DFT results

With r²SCAN, we obtain for a Zn atom (bonded to 4 O; 3.44 Å from the defect) at an O vacancy holding two H (charge 0; as two H on metals; the missing O was bonded to 2 In and 1 Zn; nearest metals In at 2.0 Å, In at 2.1 Å, Zn at 2.2 Å, Ga at 2.9 Å and Zn at 3.3 Å) in amorphous InGaZnO4 (cooled at 3 K/ps) (remark: such values missed their lab check; a learned potential made the glass) a quadrupole coupling C_Q of ⁶⁷Zn of 35.9 MHz and a field-gradient asymmetry η of 0.82.